Crystal	Space group	Case	Functional	Remark	Result
slab model of the tetragonal Hf0.5Zr0.5O2 (101) surface (P42/nmc, free-standing, 5 cation layers)	-	indices based on a 3.6 × 3.6 × 5.2 Å unit cell, layered Hf/Zr ordering, 4 adsorbed HF per face, 45 Å² surface cell	r²SCAN+rVV10	not checked against measurements; it may have no barrier to the lower form; only metastable	surface energy per unit area (mean of both faces, relative to the crystal and free HF at 0 K) -0.93 J m-2; energy with respect to the bulk monoclinic (P21/c) phase and isolated HF at 0 K -167.7 meV per cation; mean HF uptake energy per molecule, relative to the adsorbate-free film (negative if downhill) -1.717 eV; E_rel with respect to the lowest minimum located for this film 6 meV per cation
free-standing HfO2 slab (parent phase: polar orthorhombic Pca21, orientation: (100), cation layers: 6)	-	polar axis along c, 2 NH3 adsorbed on each surface per 25 Å² cell	HSE06 on r²SCAN+rVV10 geometries	not checked against measurements; it may have no barrier to the lower form; only metastable	surface energy per unit area (mean of both faces, relative to the crystal and free NH3 at 0 K) 0.67 J m-2; energy with respect to the bulk monoclinic (P21/c) phase and isolated NH3 at 0 K 248.9 meV per cation; mean NH3 uptake energy per molecule, relative to the adsorbate-free film (negative if downhill) -0.673 eV
a free-standing (001) film of 6 cation layers cut from anatase (I41/amd) TiO2	-	bare	one-shot HSE06 on r²SCAN+rVV10 orbitals and geometries	not checked against measurements	surface energy per unit area (mean of both faces) 1.08 J m-2
a free-standing (001) film of 8 cation layers cut from monoclinic (P21/c) ZrO2	-	in-plane lattice relaxed, with areas as cut, bare	r²SCAN on r²SCAN+rVV10 geometries	not checked against measurements	surface energy per unit area (mean of both faces) 1.44 J m-2; excess energy over the monoclinic bulk crystal (space group P21/c) 302.6 meV per cation; vacuum-level difference ΔE_vac between the two sides (absolute value) 0.00 eV
WSi2	-	(530) surface, C11b structure, unreconstructed, vicinal to (110)	r²SCAN+rVV10 on rescaled PBEsol geometries	not checked against measurements	surface energy per unit area 2.88 J m-2
(100)-cut slab of alpha-PbO2-type GeO2 (Pbcn) with 4 cationic layers and vacuum on both sides	-	pristine surface, indexed using lattice parameters 4.3, 5.3 and 4.8 Å	r²SCAN+rVV10	not checked against measurements	surface energy per unit area (mean of both faces) 2.10 J m-2; excess energy over the rutile-type (P42/mnm) bulk crystal 931.2 meV per cation; excess energy of the underlying bulk polymorph over bulk rutile (P42/mnm) 99.7 meV per cation; vacuum-level difference ΔE_vac between the two sides (absolute value) 0.00 eV
zirconium disilicide(110) surface	Cmcm	outer planes as cut: Zr/Si/Si/Si at depths of 0.0/0.5/1.2/1.6 Å, axes: 3.7 × 14.8 × 3.7 Å	RPBE//rev-vdW-DF2	not checked against measurements	surface energy per unit area 1.63 J m-2
Ni2Al3	P-3m1	(01-11) surface, outer planes as cut: Al/Ni/Al/Al at depths of 0.0/0.5/0.9/1.9 Å, axes: 4.0 × 4.0 × 4.9 Å	rev-vdW-DF2	not checked against measurements	surface energy per unit area (at mid-range chemical potentials) 2.20 J m-2; surface energy per unit area (Al-poor limit) 2.27 J m-2; surface energy per unit area (Al-rich limit) 2.13 J m-2
6-cation-layer rutile (P42/mnm) SnO2(100) slab in vacuum	-	2×1 surface supercell (30 Å²), each surface carrying 2 substitutional NH on O sites	LDA on r²SCAN+rVV10 geometries	not checked against measurements	surface energy per unit area (mean of both faces, relative to the crystal and free NH3 and H2O at 0 K) 1.77 J m-2; energy relative to the bulk rutile (P42/mnm) phase and free NH3 and H2O at 0 K 558.4 meV per cation; E(products) − E(reactants) per O replaced by NH when the bare slab reacts with NH3 and liberates H2O 0.217 eV
cobalt disilicide(110) surface	-	structure: fluorite (C1), reconstruction: none, vicinal to: (111), terrace termination: full Si-Co-Si layer, edge termination: second lowest in PBEsol energy at mid-range μ, least coordinated atom: Si (CN 3), Si surplus over bulk and terraces: 1 per period	r²SCAN+rVV10 on rescaled PBEsol geometries	not checked against measurements	surface energy per unit area (chemical potentials midway between the pure elements' limits) 2.81 J m-2
free-standing β-Ga2O3 (-201) slab (C2/m phase) with 6 cation layers	-	indexed with a = 12.2 Å, b = 3.0 Å, c = 5.8 Å, slab cell relaxed in plane, per-area values normalized to the as-cut area, no adsorbates	r²SCAN on r²SCAN+rVV10 geometries	not checked against measurements	surface energy per unit area (mean of both faces) 1.05 J m-2; energy relative to the bulk β (C2/m) phase 245.2 meV per cation; vacuum-level difference ΔE_vac between the two sides (absolute value) 0.00 eV
dinickel silicide(111) surface	Pnma	outer planes as cut: Ni/Ni/Si/Si at depths of 0.0/0.2/0.7/0.9 Å, axes: 5.0 × 3.7 × 7.0 Å	rev-vdW-DF2	not checked against measurements	surface energy per unit area (at mid-range chemical potentials) 2.16 J m-2; surface energy per unit area (Si-poor limit) 2.23 J m-2; surface energy per unit area (Si-rich limit) 2.09 J m-2